Simulation summary

Task: estimate the r2SCAN+rVV10 result for EuHAt in P4/nmm, No. 129.
Answer: effective density of states in the valence band at room temperature 3e+21 per cm³, separation of the two highest valence bands in the VBM spin channel 0.00 eV and energy separation between the spin-up and spin-down valence-band maxima 2.04 eV

Q: What does r2SCAN meta-GGA give for mitscherlichite (K₂CuCl₄·2H₂O)?
A: The effective density of states in the valence band at room temperature is 1.1e+20 per cm³, the separation of the two highest valence bands in the VBM spin channel is 0.07 eV and the energy separation between the spin-up and spin-down valence-band maxima is 0.03 eV.

Q: What does r2SCAN meta-GGA give for RbMnTiS₃ in P-1, No. 2?
A: The effective density of states in the valence band at room temperature is 5e+20 per cm³, the separation of the two highest valence bands in the VBM spin channel is 0.07 eV and the energy separation between the spin-up and spin-down valence-band maxima is 0.05 eV.

Task: estimate the r2SCAN+U result for CuMgMn₃O₈ in C2/m, No. 12.
Answer: effective density of states in the valence band at room temperature 5.2e+19 per cm³, separation of the two highest valence bands in the VBM spin channel 0.49 eV and energy separation between the spin-up and spin-down valence-band maxima 0.16 eV

Task: estimate the r2SCAN+U result for CaBiCrO₅ in P2₁/c, No. 14.
Answer: effective density of states in the valence band at room temperature 3.4e+20 per cm³, separation of the two highest valence bands in the VBM spin channel 0.00 eV and energy separation between the spin-up and spin-down valence-band maxima 1.80 eV

Q: What does r2SCAN+U give for RbPb₂UBr₈ in P2/m, No. 10?
A: The effective density of states in the valence band at room temperature is 3e+20 per cm³, the separation of the two highest valence bands in the VBM spin channel is 0.07 eV and the energy separation between the spin-up and spin-down valence-band maxima is 1.90 eV.

Q: What does r2SCAN+U give for Mg₂Mn₃O₈ in R3m, No. 160?
A: The effective density of states in the valence band at room temperature is 5e+20 per cm³, the separation of the two highest valence bands in the VBM spin channel is 0.00 eV and the energy separation between the spin-up and spin-down valence-band maxima is 0.32 eV.

Q: What does r2SCAN+U+rVV10 give for K₂Tl₂CrCl₆ in C2/m, No. 12?
A: The effective density of states in the valence band at room temperature is 8.5e+20 per cm³, the separation of the two highest valence bands in the VBM spin channel is 0.68 eV and the energy separation between the spin-up and spin-down valence-band maxima is 1.64 eV.

Q: What does r2SCAN+U give for CoSi(BO3)2 in R-3?
A: The effective density of states in the valence band at room temperature is 1.1e+21 per cm³, the separation of the two highest valence bands in the VBM spin channel is 0.00 eV and the energy separation between the spin-up and spin-down valence-band maxima is 0.18 eV.

Task: estimate the r2SCAN+rVV10 result for Gd₂Cl₅ in P2₁/m, No. 11.
Answer: effective density of states in the valence band at room temperature 1.1e+20 per cm³ and separation of the two highest valence bands in the VBM spin channel 0.00 eV

Task: estimate the r2SCAN+U result for Ca₃Co₄O₉ in P1, No. 1.
Answer: effective density of states in the valence band at room temperature 9.6e+20 per cm³, separation of the two highest valence bands in the VBM spin channel 0.01 eV and energy separation between the spin-up and spin-down valence-band maxima 0.00 eV

Task: estimate the r2SCAN+U result for MgIn₂VF₆ in Fm-3m, No. 225.
Answer: effective density of states in the valence band at room temperature 4.4e+21 per cm³, separation of the two highest valence bands in the VBM spin channel 0.00 eV and energy separation between the spin-up and spin-down valence-band maxima 1.36 eV

Q: What does r2SCAN+U give for manganese orthotitanate in P4₃22, No. 95?
A: The effective density of states in the valence band at room temperature is 8.2e+19 per cm³, the separation of the two highest valence bands in the VBM spin channel is 0.00 eV and the energy separation between the spin-up and spin-down valence-band maxima is 0.72 eV.

Task: estimate the r2SCAN meta-GGA result for KCu(CO3)2 in R-3.
Answer: effective density of states in the valence band at room temperature 6.4e+20 per cm³, separation of the two highest valence bands in the VBM spin channel 0.10 eV and energy separation between the spin-up and spin-down valence-band maxima 0.02 eV

Q: What does r2SCAN+U give for Cr₂PaNpO₈ in C2, No. 5?
A: The effective density of states in the valence band at room temperature is 5.4e+19 per cm³, the separation of the two highest valence bands in the VBM spin channel is 0.18 eV and the energy separation between the spin-up and spin-down valence-band maxima is 0.27 eV.

Task: estimate the r2SCAN meta-GGA result for Cs2CuF4 in I4/mmm.
Answer: effective density of states in the valence band at room temperature 1.3e+21 per cm³, separation of the two highest valence bands in the VBM spin channel 0.95 eV and energy separation between the spin-up and spin-down valence-band maxima 0.65 eV

Q: What does r2SCAN+U give for Li₆CrCl₈ in I4/mmm, No. 139?
A: The effective density of states in the valence band at room temperature is 9.6e+19 per cm³, the separation of the two highest valence bands in the VBM spin channel is 1.33 eV and the energy separation between the spin-up and spin-down valence-band maxima is 2.75 eV.

Task: estimate the r2SCAN+U+rVV10 result for RbMgVCl6 in C2.
Answer: effective density of states in the valence band at room temperature 9.3e+20 per cm³, separation of the two highest valence bands in the VBM spin channel 0.00 eV and energy separation between the spin-up and spin-down valence-band maxima 1.01 eV

Task: estimate the r2SCAN+U result for La₂NiAlO₆ in C2/m, No. 12.
Answer: effective density of states in the valence band at room temperature 1.3e+20 per cm³, separation of the two highest valence bands in the VBM spin channel 0.32 eV and energy separation between the spin-up and spin-down valence-band maxima 0.43 eV

Q: What does r2SCAN+U give for manganese(II) phosphate fluoride in C2/c, No. 15?
A: The effective density of states in the valence band at room temperature is 4e+20 per cm³, the separation of the two highest valence bands in the VBM spin channel is 0.00 eV and the energy separation between the spin-up and spin-down valence-band maxima is 0.12 eV.

Q: What does r2SCAN+rVV10 give for CsKEu₂I₆ in Amm2, No. 38?
A: The effective density of states in the valence band at room temperature is 1.3e+21 per cm³, the separation of the two highest valence bands in the VBM spin channel is 0.00 eV and the energy separation between the spin-up and spin-down valence-band maxima is 2.71 eV.

Task: estimate the r2SCAN meta-GGA result for K₅PuO₆ in C2/m, No. 12.
Answer: effective density of states in the valence band at room temperature 7.1e+20 per cm³, separation of the two highest valence bands in the VBM spin channel 0.00 eV and energy separation between the spin-up and spin-down valence-band maxima 0.06 eV

Q: What does r2SCAN meta-GGA give for Ba₃Eu₂Si₂N₆ in C2/c, No. 15?
A: The effective density of states in the valence band at room temperature is 2.5e+20 per cm³, the separation of the two highest valence bands in the VBM spin channel is 0.00 eV and the energy separation between the spin-up and spin-down valence-band maxima is 1.78 eV.

Q: What does r2SCAN meta-GGA give for BiMnPa₂O₈ in I-4, No. 82?
A: The effective density of states in the valence band at room temperature is 4.7e+19 per cm³, the separation of the two highest valence bands in the VBM spin channel is 0.11 eV and the energy separation between the spin-up and spin-down valence-band maxima is 0.59 eV.

Task: estimate the r2SCAN+rVV10 result for SrPuH₂Cl₈ in C2/m, No. 12.
Answer: effective density of states in the valence band at room temperature 2.2e+20 per cm³, separation of the two highest valence bands in the VBM spin channel 0.00 eV and energy separation between the spin-up and spin-down valence-band maxima 0.52 eV

Task: estimate the r2SCAN meta-GGA result for Fr2TlYbF6 in Fm-3m.
Answer: effective density of states in the valence band at room temperature 1.6e+20 per cm³, separation of the two highest valence bands in the VBM spin channel 0.09 eV and energy separation between the spin-up and spin-down valence-band maxima 0.33 eV

Q: What does r2SCAN+U give for Cu₂Mn₃Cr(PO₄)₆ in P1, No. 1?
A: The effective density of states in the valence band at room temperature is 1.5e+20 per cm³, the separation of the two highest valence bands in the VBM spin channel is 0.26 eV and the energy separation between the spin-up and spin-down valence-band maxima is 0.11 eV.

Q: What does r2SCAN meta-GGA give for CoSi₆₄ in R-3m, No. 166?
A: The effective density of states in the valence band at room temperature is 5.3e+19 per cm³, the separation of the two highest valence bands in the VBM spin channel is 0.00 eV and the energy separation between the spin-up and spin-down valence-band maxima is 0.16 eV.

Task: estimate the r2SCAN+U+rVV10 result for PbFe(TeO₃)₂ in C2/c, No. 15.
Answer: effective density of states in the valence band at room temperature 8.2e+20 per cm³, separation of the two highest valence bands in the VBM spin channel 0.00 eV and energy separation between the spin-up and spin-down valence-band maxima 0.58 eV

Q: What does r2SCAN meta-GGA give for PaPuO₄ in I4₁/amd, No. 141?
A: The effective density of states in the valence band at room temperature is 1e+21 per cm³ and the separation of the two highest valence bands in the VBM spin channel is 0.00 eV.

Q: What does r2SCAN+rVV10 give for NaAgNpCl₆ in P-31c, No. 163?
A: The effective density of states in the valence band at room temperature is 3.4e+20 per cm³, the separation of the two highest valence bands in the VBM spin channel is 0.00 eV and the energy separation between the spin-up and spin-down valence-band maxima is 0.24 eV.

Task: estimate the r2SCAN meta-GGA result for Ag₅Cu₃HP₄O₁₆ in C2/c, No. 15.
Answer: effective density of states in the valence band at room temperature 2.6e+20 per cm³, separation of the two highest valence bands in the VBM spin channel 0.00 eV and energy separation between the spin-up and spin-down valence-band maxima 0.19 eV